Computed values

1. trigonal CsCeTeSe [P3̄m1]: r2SCAN+rVV10 sizes of spin moments (with spin-orbit coupling, Ce) 1.01 μB